Calculated properties

RhIrSrO6 in P312 | PBEsol+SOC (remark: doubtful: it includes the strain energy of another functional's geometry) | ΔH_mix relative to SrIr2O6 (P-31m) and SrRh2O6 (P-31m) -17.01 meV/atom